LaHgSi (P6₃/mmc, hexagonal) by r2SCAN -> bulk modulus B 80 GPa
SiH3Br (Cmc21), at 2 GPa by MACE-MPA-0+D3(BJ) (machine-learned potential) -> lowest zone-center optical phonon frequency (negative if imaginary) 69.22 cm^-1
TaCo (Pm3̄m, cubic) by PBEsol (remark: not the ground state) -> magnetic moment per atom 0.83 μB/atom
NbCd₃ (Pm3̄m, cubic), constrained to the NbIr₃ lattice by SCAN -> electronic DOS in a window of about ±0.2 eV centered on the Fermi energy 0.275 states/eV per atom, mean carrier speed at the Fermi energy 6.452 10⁵ m/s
Ba₄N₂HI (R3̄m, rhombohedral) by PET-MAD-S 1.6 (machine-learned potential) -> lowest zone-center optical phonon frequency (negative if imaginary) 29.24 cm^-1
AuInTe₄ (C2/m, monoclinic), +3% biaxial (001) strain at constant perpendicular cell length by PET-OMat-S (machine-learned potential) (remark: without LO-TO splitting) -> highest-frequency Γ mode without LO–TO splitting 176 cm^-1
Sc₄Ir₂Au (R3̄m, rhombohedral) by MACE-MPA-0 (machine-learned potential) -> Hill-averaged shear modulus GH 35.30 GPa, E_VRH 95.68 GPa, c11 157.8 GPa, c12 99.17 GPa, c13 84.68 GPa, c33 143.4 GPa
KSnBr₃ (R3c, rhombohedral) by PBEsol -> Debye temperature derived from elastic moduli 118.5 K
Pt₃Cu₅ (R3̄m, rhombohedral) by PET-OMAD-S (machine-learned potential) -> lowest zone-center optical phonon frequency (negative if imaginary) 67.02 cm^-1
β-Bi₂Ti₄O₁₁, (001) biaxial strain, ε = -2% by DD-r2SCANH -> theoretical VBM–CBM gap 3.93 eV [experimental value: unstrained Bi2Ti4O11 (monoclinic, C2/c): optical gap = 3.24 eV (powder, UV-Vis diffuse reflectance)]
BaCaAu₂P₂ (C2/m, monoclinic) by PET-OMAD-S (machine-learned potential) -> average volume per atom 22.4 A^3/atom
CsRbK₂Cl₄ (P2/m, monoclinic) by HSE06 -> Debye temperature derived from elastic moduli 179.8 K
In₂Al₅As₄P₃ (R3m, rhombohedral), +1% biaxial (0001) strain at constant perpendicular cell length by r2SCAN -> lowest zone-center optical phonon frequency (negative if imaginary) 35.93 cm^-1, orientationally averaged electronic relative permittivity εr,∞ 8.589, long-wavelength index of refraction (isotropic average) 2.931
Si₅C₂Ge₂Sn (R3m, rhombohedral) by vdW-DF3-opt1 -> average volume per atom 17.5 A^3/atom
Mg₂SiGeSe₆ (R3, rhombohedral) by PBEsol (remark: doubtful: the gap is so narrow that the bands may be inverted) -> direction-averaged hole mass mh (harmonic mean) 0.483 m_0
SrIrSi (P4/nmm, tetragonal) by PBEsol -> (ρλ)_ab 22.20 10⁻¹⁶ Ω m², c-axis resistivity scaling figure of merit (ρ0λ) 13.72 10⁻¹⁶ Ω m², Voigt-Reuss-Hill Poisson ratio ν_VRH 0.159, speed of sound (longitudinal, polycrystalline) 3.573 km/s, vt (polycrystal) 2.275 km/s, Debye temperature derived from elastic moduli 261.4 K
CaSnS₃ (R3̄c, rhombohedral) by HSE06 -> density ρ 3.695 g/cm3, nearest-neighbor distance averaged over all atoms 2.585 angstrom, lattice constant a 7.000 angstrom, lattice constant c 16.20 angstrom, ⟨d⟩ from the Ca site to its 3 NNs 2.749 angstrom
Pb₂Zn₃S₂Se₃ (R3m, rhombohedral) by SOGGA -> direction-averaged hole mass mh (harmonic mean) 0.519 m_0
ZrAuHg₄ (P6/mmm, hexagonal) by SevenNet-l3i5 (machine-learned potential) -> bulk modulus B 76 GPa
NaCl-type NaBr, +2.25% shear deformation between [110] and [001] by r2SCAN -> theoretical VBM–CBM gap 4.93 eV [experimental value: unstrained NaBr (NaCl structure, Fm-3m): band gap = 7.5 eV]
RuSn2 (I4/mcm), +1% biaxial strain in the (110) plane by HISS -> electronic DOS in a window of about ±0.2 eV centered on the Fermi energy 0.426 states/eV per atom, strain-induced change in total energy 3.231 meV per atom, mean in-plane normal stress in the tension-positive convention 2.745 GPa
TaZr₂MoP₄ (Pmm2, orthorhombic), constrained to the TaNb₂MoP₄ lattice by r2SCAN -> electronic DOS in a window of about ±0.2 eV centered on the Fermi energy 0.560 states/eV per atom
Pb6S5Te (C2/m) by PET-OMAD-S (machine-learned potential) -> formation energy per atom -0.50 eV per atom
ZrSc₃Mo₆Cr₂ (R3m, rhombohedral) by PBEsol -> formation energy per atom 0.01 eV per atom